Calculated properties

1. intermetallic Mg<sub>4</sub>Pd<sub>2</sub>AgAu in R-3m, 197Au Mössbauer parameters: r²SCAN ΔE<sub>Q</sub>(Au) -0.02 mm/s
2. Y<sub>2</sub>BiIrO<sub>8</sub> (yttrium bismuth iridium oxide) in Cmmm, 193Ir Mössbauer parameters: r²SCAN ΔE<sub>Q</sub>(Ir) -0.94 mm/s, principal EFG component V<sub>zz</sub> at the Ir site -5.91 ×10²¹ V/m², iridium electric field gradient (EFG) asymmetry parameter 0.40
3. KMgAuSe<sub>2</sub> (potassium magnesium gold selenide) in Cmme, 197Au Mössbauer parameters: r2SCAN+rVV10 ΔE<sub>Q</sub>(Au) -5.31 mm/s, principal EFG component V<sub>zz</sub> at the Au site -48.0 ×10²¹ V/m², gold electric field gradient (EFG) asymmetry parameter 0.51
4. Ti4TaIr in C2/m, 193Ir Mössbauer spectrum: r²SCAN ΔE<sub>Q</sub>(Ir) 1.10 mm/s, principal EFG component V<sub>zz</sub> at the Ir site 6.78 ×10²¹ V/m², iridium electric field gradient (EFG) asymmetry parameter 0.58
5. NaSr<sub>3</sub>IrO<sub>6</sub> (sodium strontium iridium oxide) in R-3c, 193Ir Mössbauer parameters: r²SCAN ΔE<sub>Q</sub>(Ir) 3.64 mm/s, principal EFG component V<sub>zz</sub> at the Ir site 23.6 ×10²¹ V/m², iridium electric field gradient (EFG) asymmetry parameter 0.13
6. intermetallic Sc<sub>6</sub>IrCu<sub>5</sub> in Cmmm, 193Ir Mössbauer parameters: r²SCAN ΔE<sub>Q</sub>(Ir) 0.78 mm/s, principal EFG component V<sub>zz</sub> at the Ir site 4.63 ×10²¹ V/m², iridium electric field gradient (EFG) asymmetry parameter 0.77
7. intermetallic LaAuAl<sub>5</sub> in P4/mmm, 197Au Mössbauer parameters: r²SCAN ΔE<sub>Q</sub>(Au) 0.03 mm/s
8. intermetallic V<sub>4</sub>Mo<sub>3</sub>Ir in P4/mmm, 193Ir Mössbauer parameters: r²SCAN ΔE<sub>Q</sub>(Ir) 0.27 mm/s, principal EFG component V<sub>zz</sub> at the Ir site 1.76 ×10²¹ V/m², iridium electric field gradient (EFG) asymmetry parameter 0.00
9. Sc<sub>2</sub>Rh<sub>5</sub>AuB<sub>2</sub> (scandium rhodium gold boride) in P4/mbm, 197Au Mössbauer parameters: r²SCAN ΔE<sub>Q</sub>(Au) 0.40 mm/s, principal EFG component V<sub>zz</sub> at the Au site 3.82 ×10²¹ V/m², gold electric field gradient (EFG) asymmetry parameter 0.00
10. intermetallic BaCaAg<sub>2</sub>Au<sub>2</sub> in P-3m1, 197Au Mössbauer parameters: r²SCAN ΔE<sub>Q</sub>(Au) 1.91 mm/s, principal EFG component V<sub>zz</sub> at the Au site 18.0 ×10²¹ V/m², gold electric field gradient (EFG) asymmetry parameter 0.00
11. intermetallic TaRuIrPt in Pmmm, 193Ir Mössbauer parameters: r²SCAN ΔE<sub>Q</sub>(Ir) 0.98 mm/s, principal EFG component V<sub>zz</sub> at the Ir site 6.17 ×10²¹ V/m², iridium electric field gradient (EFG) asymmetry parameter 0.39
12. Cr<sub>2</sub>IrB<sub>2</sub> (chromium iridium boride) in Immm, 193Ir Mössbauer parameters: r²SCAN ΔE<sub>Q</sub>(Ir) -2.86 mm/s, principal EFG component V<sub>zz</sub> at the Ir site -17.1 ×10²¹ V/m², iridium electric field gradient (EFG) asymmetry parameter 0.72
13. Ba3LuIr2O9 in P63/mmc, 193Ir Mössbauer spectrum: r²SCAN ΔE<sub>Q</sub>(Ir) 4.93 mm/s, principal EFG component V<sub>zz</sub> at the Ir site 32.0 ×10²¹ V/m², iridium electric field gradient (EFG) asymmetry parameter 0.00
14. intermetallic Sc<sub>6</sub>AuGa<sub>5</sub> in Cmmm, 197Au Mössbauer parameters: r²SCAN ΔE<sub>Q</sub>(Au) 0.12 mm/s, principal EFG component V<sub>zz</sub> at the Au site 1.02 ×10²¹ V/m², gold electric field gradient (EFG) asymmetry parameter 0.89
15. CuAu<sub>2</sub>InTe<sub>4</sub> (copper gold indium telluride) in I-42m, 197Au Mössbauer parameters: r2SCAN+rVV10 ΔE<sub>Q</sub>(Au) -0.47 mm/s, principal EFG component V<sub>zz</sub> at the Au site -4.43 ×10²¹ V/m², gold electric field gradient (EFG) asymmetry parameter 0.00
16. CaPd2Au in P4/mmm, 197Au Mössbauer spectrum: r²SCAN ΔE<sub>Q</sub>(Au) -1.99 mm/s, principal EFG component V<sub>zz</sub> at the Au site -18.8 ×10²¹ V/m², gold electric field gradient (EFG) asymmetry parameter 0.00
17. intermetallic Ti<sub>2</sub>PtAuAl<sub>2</sub> in P-6m2, 197Au Mössbauer parameters: r²SCAN ΔE<sub>Q</sub>(Au) 2.42 mm/s, principal EFG component V<sub>zz</sub> at the Au site 22.8 ×10²¹ V/m², gold electric field gradient (EFG) asymmetry parameter 0.00
18. BaFeIrP2 in I-4m2, 193Ir Mössbauer spectrum: r²SCAN ΔE<sub>Q</sub>(Ir) 2.46 mm/s, principal EFG component V<sub>zz</sub> at the Ir site 15.9 ×10²¹ V/m², iridium electric field gradient (EFG) asymmetry parameter 0.06
19. Sc5Ru4Au in P4/mmm, 197Au Mössbauer spectrum: r²SCAN ΔE<sub>Q</sub>(Au) -2.23 mm/s, principal EFG component V<sub>zz</sub> at the Au site -21.0 ×10²¹ V/m², gold electric field gradient (EFG) asymmetry parameter 0.00
20. CaPt<sub>2</sub>AuO<sub>6</sub> (calcium platinum gold oxide) in Cmmm, 197Au Mössbauer parameters: r²SCAN ΔE<sub>Q</sub>(Au) 3.30 mm/s, principal EFG component V<sub>zz</sub> at the Au site 31.1 ×10²¹ V/m², gold electric field gradient (EFG) asymmetry parameter 0.10
21. intermetallic IrCu<sub>7</sub>Zn<sub>3</sub> in Cm, 193Ir Mössbauer parameters: r²SCAN ΔE<sub>Q</sub>(Ir) -0.75 mm/s, principal EFG component V<sub>zz</sub> at the Ir site -4.46 ×10²¹ V/m², iridium electric field gradient (EFG) asymmetry parameter 0.74
22. intermetallic VAu in C2/m, 197Au Mössbauer parameters: r²SCAN ΔE<sub>Q</sub>(Au) 0.27 mm/s, principal EFG component V<sub>zz</sub> at the Au site 2.55 ×10²¹ V/m², gold electric field gradient (EFG) asymmetry parameter 0.13
23. intermetallic MgAg<sub>2</sub>Au<sub>2</sub> in C2/m, 197Au Mössbauer parameters: r²SCAN ΔE<sub>Q</sub>(Au) -0.78 mm/s, principal EFG component V<sub>zz</sub> at the Au site -6.67 ×10²¹ V/m², gold electric field gradient (EFG) asymmetry parameter 0.81
24. Sr2IrZn2 in C2/m, 193Ir Mössbauer spectrum: r²SCAN ΔE<sub>Q</sub>(Ir) 2.17 mm/s, principal EFG component V<sub>zz</sub> at the Ir site 13.2 ×10²¹ V/m², iridium electric field gradient (EFG) asymmetry parameter 0.65